Computed values

## bare Si(111), with adatoms and rest atoms (2×2), recoil ejection of Si from the surface, kick along the outward normal to the Si atom, which has 3 Si-Si bonds to the surface and lies 0.70 Å below the highest atom, 1.54 nm² cell at 0 K, one trajectory after a recoil of 7.681 eV
r2SCAN molecular dynamics results
attractive force drawing Si back to the surface after 7.55 fs: 3.09 eV/Å
attractive force drawing Si back to the surface after 16 fs: 4.17 eV/Å
attractive force drawing Si back to the surface after 24.59 fs: 3.83 eV/Å
attractive force drawing Si back to the surface after 38.27 fs: 1.97 eV/Å
attractive force drawing Si back to the surface after 57.26 fs: 0.95 eV/Å
attractive force drawing Si back to the surface after 80.94 fs: 0.37 eV/Å

## reaction (MeCp)* → cyclo[C(CH2)CHCHCHCH]* + H* on Al/Sc-terminated Al3Sc(111)
rev-vdW-DF2 results
length of the breaking C-H bond in the transition state: 1.65 Å
TS imaginary mode frequency with a frozen slab (absolute value): 788 cm⁻¹
net Bader charge of the adsorbate at the transition state: -1.35 e
ΔE_ZPE‡ for the forward reaction: -0.19 eV

## Ir(111), with a quarter layer of O in fcc hollows (2×2), O atom (bonded to C; accepting an H bond from O) of intact adsorbed acetylacetone (enol), coverage 0.98 per nm²
r2SCAN+rVV10 results
remark: a bond of the surface opens
d(O–C): 1.24 Å
accepted H-bond length (H···acceptor, O donor): 1.62 Å
height relative to the topmost heavy atom of the surface before adsorption: 1.9 Å

## pristine (100) surface of TiN, tricarbonyl(trimethylenemethane)ruthenium adsorbed on a full inhibitor layer of 1,2,4-triazole (bound by triazole → C2H2N3* + ½ H2; 5.6 per nm²), less one molecule per cell,, supercell area of 1.78 nm²
r2SCAN+rVV10 results
nearest-neighbour distance from the molecule's O to surface Ti: 2.63 Å
elevation of the precursor's Ru above the highest non-hydrogen atom of the undisturbed layer: 1.3 Å
Q_Bader(adsorbate): 0.01 e

## single Cu adatom at a B-type step on Cu(111)
transition-state theory on r2SCAN+rVV10 results
remark: this method missed its lab check on barriers
single-path rate of adatom descent at the step via the hopping mechanism at 25 °C: 1100 s⁻¹
single-path rate of adatom descent at the step via the hopping mechanism at 100 °C: 80000 s⁻¹
single-path rate of adatom descent at the step via the hopping mechanism at 250 °C: 1.1e+07 s⁻¹
single-path rate of adatom descent at the step via the hopping mechanism at 400 °C: 1.6e+08 s⁻¹

## 4H-SiC, pair made of a C vacancy and a substitutional Ti impurity at the Si site, hk configuration, C(h) and Si(k) sites, total magnetic moment 0 μ_B for q = +2 and 1 μ_B for q = +1
r2SCAN + one-dimensional multiphonon theory with HSE06 coupling results
remark: from an extrapolated curve; other routes probably dominate; such values missed their lab check badly, and real capture can be far faster
direct MPE electron capture cross section at 300 K (initial charge +2): 4.7e-24 cm²

## monoclinic HfO2(-111) hydroxylated to 2.3 bridged and 2.3 terminal OH groups/nm², Si atom (bonded to O and 3 C) of intact adsorbed SiMe3(OEt), 0.76 nm⁻² coverage
HSE06 ΔSCF on r2SCAN+rVV10 geometries results
remark: not checked against measurements
core-level Si 2p3/2 binding-energy shift (relative to Si bonded to O and 3 C in gaseous SiMe3(OEt)): 0.18 eV

## the gas-phase dissociative ionization e⁻ + RuH(PF3) → RuH + PF3⁺ + 2 e⁻
B2GP-PLYP-D3(BJ)//ωB97X-D3(BJ) results
remark: not checked against measurements
reaction threshold energy from thermochemistry at 0 K: 13.49 eV

## As1 Ga1 (F-43m, No. 216), PKA on the As sublattice, primary knock-on atom with 4 bonds to gallium, 0 K simulation cell of 144 atoms, launched roughly 3° off [-1-1-1] and 3° from head-on toward a bonded neighbor, launch line passing 0.1 Å from the gallium atom 2.5 Å ahead
r2SCAN molecular dynamics results
remark: not checked against measurements
TDE for any surviving defect: 10.4 eV
minimum recoil energy to create a vacancy–interstitial pair of either the recoiling atom or another atom: 10.4 eV

## BaPtSb (P-6m2), r2SCAN structure
HSE06 results
remark: without dispersion, so weakly bound layers or chains may lie too far apart
ballistic-limit conductance per cross-sectional area, current crossing the (0001) plane: 0.146 ×10¹⁵ S/m²
ballistic-limit conductance per cross-sectional area, current crossing the (10-10) plane: 0.477 ×10¹⁵ S/m²
ballistic-limit conductance per cross-sectional area, current crossing the (11-20) plane: 0.489 ×10¹⁵ S/m²
ballistic-limit conductance per cross-sectional area, current crossing the (10-11) plane: 0.395 ×10¹⁵ S/m²

## anatase cell of 8 TiO2 units with 1 N and 1 F occupying O positions, lowest arrangement found, stress-free, space group Cmm2, the ideal anatase cell's axes a ≤ b
PBEsol on r2SCAN+rVV10 geometries results
remark: not checked against measurements
site-averaged aa component of the N Born effective charge tensor: -0.97 e
average Z*bb(N): -6.29 e
mean cc component of the Born effective charge tensor of N: -3.65 e
site-averaged aa component of the F Born effective charge tensor: -0.75 e
average Z*bb(F): -3.17 e
mean cc component of the Born effective charge tensor of F: -1.42 e

## rutile TiO2 (P42/mnm, No. 136)
DD-PBE0 on r2SCAN+rVV10 geometries results
calculated band gap Eg: 3.00 eV
experimental value: band gap = 3.0 eV (rutile, direct)

## a-InGaZnO (In:Ga:Zn = 1:1:4) with one O atom replaced by Cl, n-type limit (EF at the CBM), references ½Cl2 and ½O2
DD-PBE0 results
remark: a learned potential made the glass; not checked against measurements; some of its traps are shallow in r2SCAN, and may ionise in a larger cell
site-to-site variation (standard deviation) of ΔHf for the defect with charge -1: 0.61 eV

## amorphous InGaZnO4, 13 non-hydroxyl O atoms (those within 4 Å of the defect) at interstitial H (charge +1; as a hydroxyl; nearest metals Ga at 2.3 Å, In at 2.6 Å, Ga at 2.6 Å, Zn at 2.7 Å and Ga at 2.9 Å)
r²SCAN results
remark: not checked against measurements; a learned potential made the glass; without the cell's charged background, about 0.2 eV higher per unit of positive charge
site-averaged initial-state O 1s CLBE shift relative to the same sites without the defect: 0.12 eV

## gaseous Sn(vinyl)2, name: divinyltin
binary-encounter-Bethe (BEB) theory on Hartree-Fock orbitals with an ωB97M-V threshold results
remark: not checked against measurements
maximum total EI cross section: 14.4 Å²
energy of the electron-impact ionisation cross-section maximum: 63 eV

## a single Mo adatom on W(110) with Cr in a quarter of its top layer
PBEsol results
remark: the same calculation in r2SCAN+rVV10 missed its lab check on metal adatoms; the added element's arrangement is assumed
E_ads (vs. isolated atom, negative = bound): -6.654 eV